Calculated properties

BLYP predicts that Sc3N2 in C2/m, No. 12 has a D(E) averaged from about 0.4 eV below to about 0.4 eV above E_F of 0.387 states/eV per atom.
r²SCAN predicts that In2Ga2BAs5 in I-4m2, No. 119 (+3% uniaxial strain along [110]) has a lowest zone-centre optic mode frequency (negative when imaginary) of 46.08 1/cm.
GGA-PBEsol predicts that NaC2S2 in C2/m, No. 12 has a density of 1.704 g/cc, a nearest-neighbor distance averaged over all atoms of 1.832 Å, a lattice parameter a of 13.87 Å, a b of 7.740 Å, a c-axis length of 4.211 Å and a conventional unit cell angle β of 106.6 deg.
HSE gives BaInAl in I4/mmm, No. 139 an elastic constant C33 of 45.27 GPa, an elastic constant C44 of 18.48 GPa, a Poisson's ratio (Voigt–Reuss–Hill average) of 0.206, a longitudinal sound velocity v_l (polycrystalline) of 3.240 km s⁻¹, a v_t (polycrystal) of 1.971 km s⁻¹ and a Debye temperature Θ_D from the average sound velocity of 204.6 K.
GGA-PBEsol gives KNaBa2Br6 in R3, No. 146 (-0.75% biaxial strain in the (0001) plane) an average volume per atom of 38 Å³/atom.
PET-OMat-S (machine-learned potential) predicts that BiInSe3 in P2_1/m, No. 11 has an E_f of -0.4 eV atom⁻¹.
r²SCAN predicts that In5As2Sb3 in Imm2 (-4.5% biaxial strain in the (001) plane) has a strain energy per atom of 30.63 meV atom⁻¹ and an avg. in-plane stress (+ = tension) of -3.539 GPa.
DFT-LDA gives Cd2HgZnS4 in Cm, No. 8 a calculated minimum direct band gap of 0.450 eV.
SevenNet-l3i5 (machine-learned potential) predicts that SrCaSSe in R3m has an average volume per atom of 27 Å³/atom.
rVV10 gives InAlGa2TeSe3 in Cm, No. 8 (remark: doubtful: the gap is so narrow that the bands may be inverted) a CBM effective mass of 0.08 mₑ.
r²SCAN predicts that CsRb2Br3 in P-3m1, No. 164 has an E_f of -2.1 eV atom⁻¹.
r2SCAN-L gives Sc3Ni2Zn in P4/mmm, No. 123 (-1.2% biaxial strain in the (100) plane) a D(E) averaged from about 0.2 eV below to about 0.2 eV above E_F of 0.639 states/eV per atom, a strain energy per atom of 2.943 meV atom⁻¹ and an avg. in-plane stress (+ = tension) of -1.933 GPa.
HSE predicts that V4WC4 in I4/m has an E_f of -0.5 eV atom⁻¹.
PET-OMAD-S (machine-learned potential) predicts that CsRbY2Se4 in P-6m2 (remark: without LO-TO splitting) has a highest-frequency Γ mode without LO–TO splitting of 229 1/cm.
r²SCAN gives SrAuIn2Ge in I4mm, No. 107 (+0.5% uniaxial strain along [110]) (remark: without LO-TO splitting) a highest-frequency Γ mode without LO–TO splitting of 199 1/cm.
GGA-PBEsol predicts that HfZrGe2O8 in Cm, No. 8 (at 5 GPa) has a static dielectric constant κ of 12.
AM05 predicts that Al7As5Sb2 in I-4m2, No. 119 has an average volume per atom of 25 Å³/atom.
AM05 predicts that NaPS2 in C2/c, No. 15 has a hole conductivity effective mass (directional harmonic mean) of 1.226 mₑ.
GGA-PBEsol predicts that LaPt2Al2 in P4/mmm, No. 123 has a D(E) averaged from about 0.2 eV below to about 0.2 eV above E_F of 0.620 states/eV per atom, an isotropic shear modulus μ (Hill approximation) of 41.22 GPa, a modulus of elasticity (Hill average) of 111.8 GPa, an elastic constant C11 of 176.2 GPa, an elastic constant C12 of 108.7 GPa and an elastic constant C13 of 82.97 GPa.
HSE predicts that Cd2HgZnTe4 in Cm (remark: without LO-TO splitting) has a highest-frequency Γ mode without LO–TO splitting of 168 1/cm.
r2SCAN+D3(BJ) predicts that As2SSe2 in R-3m, No. 166 (-3% biaxial strain in the (0001) plane) has a strain energy per atom of 19.08 meV atom⁻¹ and an avg. in-plane stress (+ = tension) of -4.827 GPa.
GGA-PBEsol gives Sc4Ir2Pt in R-3m (remark: without LO-TO splitting) a highest-frequency Γ mode without LO–TO splitting of 277 1/cm.
r²SCAN predicts that Gd3AlC in Pm-3m, No. 221 (-3.6% biaxial strain in the (001) plane, other dimensions held) has a calculated E_g of 0.0 eV.
HSE predicts that SrCr2C2 in I4/mmm, No. 139 (+1% biaxial strain in the (001) plane) (remark: without LO-TO splitting) has a highest-frequency Γ mode without LO–TO splitting of 573 1/cm.
LDA+SOC predicts that SrCa3Cu in Pm-3m, No. 221 (remark: doubtful) has a D(E) averaged from about 0.2 eV below to about 0.2 eV above E_F of 1.177 states/eV per atom.
HSE06+D3(BJ) predicts that TiPt2S2Se4 in C2/m (on the lattice of HfPt2S2Se4) has a lowest zone-centre optic mode frequency (negative when imaginary) of -106.7 1/cm.
GGA-PBEsol predicts that FeIn2 in Fmmm, No. 69 (remark: not the ground state) has a bulk modulus B_0 of 71 GPa.
PET-OMat-S (machine-learned potential) gives CaPdAu4 in Amm2 a highest phonon frequency at q = 0 for the cell used in the calculation of 195.2 1/cm.
r2SCAN+rVV10 predicts that nitrogen in P6_3/mmc, No. 194 (+4.5% uniaxial strain along [11-20], other dimensions held) has a strain energy per atom of -1.497 meV atom⁻¹ and a σ_uniaxial (tensile > 0) of 0.263 GPa.
r²SCAN predicts that orthorhombic silver selenide has a bulk modulus B_0 of 66 GPa.
HSE gives Zr3FeRh2 in P4/mmm, No. 123 (remark: doubtful) a lowest zone-centre optic mode frequency (negative when imaginary) of 42.29 1/cm.
PET-OMAD-S+D3(BJ) (machine-learned potential) predicts that InGa3Al2As6 in Pmm2, No. 25 has an average volume per atom of 23 Å³/atom.